With DFT-r2SCAN, we obtain for the (001) surface of Bi2CaZn (space group I4/mmm, No. 139) a surface energy σ of 0.67 J m-2. Calculations on Al31Bi16CuP16 (space group C2, No. 5) with DFT-HSE06 yield a calculated band-gap energy of 0.42 eV. Calculations on Bi3InS6 (space group P2_1/m, No. 11) with r2SCAN+rVV10 yield a density of 6.21 g/cc, an energy relative to the most stable decomposition products of 56 meV/atom and a crystal binding energy relative to isolated atoms of 3.36 eV/atom. With DFT-HSE06, we obtain for CdGa2Se2 (space group R-3m, No. 166) a calculated band-gap energy of 0.58 eV. With r2SCAN+rVV10, we obtain for GdO4V2 (space group I4_1/amd, No. 141) (remark: the magnetic order is undecided) a net magnetization of 0.00 μB/atom. Calculations on Ba2SrOsO6 (space group P-1) with DFT-r2SCAN yield a volume of 15.6 Å^3/atom. With DFT-HSE06, we obtain for orthorhombic BaCO3 (space group Pnma, No. 62) a calculated min. direct gap of 6.27 eV and a bandgap calculated with spin–orbit coupling (SOC) of 6.27 eV. Calculations on PrNiGe (space group I41md) with r2SCAN, from the Fermi surface yield a ⟨ω_p⟩ of 3.09 eV.